DFT results

When Al2 As1 In3 Sb4 [R3m, rhombohedral] is calculated with SevenNet-0 (machine-learned potential), the lowest optical phonon at the zone centre (negative if imaginary) is 25.78 cm⁻¹.
When Al1 In3 P3 Sb1 [Pmm2, orthorhombic] is calculated with HSE06, the lowest optical phonon at the zone centre (negative if imaginary) is 64.07 cm⁻¹.
We ran PBEsol on Ni1 P3 Si2 [Imm2, orthorhombic] (+3% axial strain in the [100] direction) and found that its lowest optical phonon at the zone centre (negative if imaginary) is 128.8 cm⁻¹.
When Mo3 N4 W1 [P-6m2, hexagonal] (-1.6% axial strain in the [11-20] direction) is calculated with PET-OMat-S (machine-learned potential), the lowest optical phonon at the zone centre (negative if imaginary) is 124.5 cm⁻¹.
We ran r2SCAN on KFeO6Cl [P312] and found that its lowest optical phonon at the zone centre (negative if imaginary) is 106.0 cm⁻¹.
When Ga1 Zr5 [Cmmm, orthorhombic] is calculated with HSE06, the lowest optical phonon at the zone centre (negative if imaginary) is 101.6 cm⁻¹.
We ran LDA on Cl2 Ga1 I1 [P-1, triclinic] (at 2 GPa) and found that its lowest optical phonon at the zone centre (negative if imaginary) is 42.18 cm⁻¹.
When nickel dioxide (NiO$_{2}$) [P6$_{3}$mc, hexagonal] (-0.75% isotropic strain within the (0001) plane) is calculated with r2SCAN+D3(BJ), the lowest optical phonon at the zone centre (negative if imaginary) is 34.78 cm⁻¹.
We ran r2SCAN on F8 Pb2 Sn1 [C2/m, monoclinic] and found that its lowest optical phonon at the zone centre (negative if imaginary) is 59.15 cm⁻¹.
We ran PBEsol on C1 N1 Si2 Ta4 [P-3m1, trigonal] and found that its lowest optical phonon at the zone centre (negative if imaginary) is 84.91 cm⁻¹, its resistivity from phonons at 300 K (in the basal plane) is 29.32 μΩ cm, its resistivity from phonons at 300 K (along c) is 28.73 μΩ cm, its electron-phonon coupling constant λ is 0.624 and its electrons' mean free path at 300 K is 5.055 nm.
As measured, unstrained HgTe (F-43m) has a thermal conductivity of 0.02 W/(cm K). As measured, unstrained HgTe (sphalerite, F-43m) has a thermal conductivity of 2 W/(m K) (300 K). When mercury telluride (HgTe) [F-43m, cubic] (-1.2% isotropic strain within the (001) plane) is calculated with r2SCAN, the lowest optical phonon at the zone centre (negative if imaginary) is 101.9 cm⁻¹, the mean lattice thermal conductivity at 300 K is 1.218 W/(m K), the lattice thermal conductivity across the c axis at 300 K is 1.198 W/(m K), the lattice thermal conductivity along the c axis at 300 K is 1.258 W/(m K) and the mean lattice thermal conductivity at 300 K with a single isotope of each element is 1.221 W/(m K).
We ran PBEsol on Ga4 Lu1 Ti2 [I4/mmm, tetragonal] (+3.6% axial strain in the [001] direction) and found that its lowest optical phonon at the zone centre (negative if imaginary) is 65.35 cm⁻¹.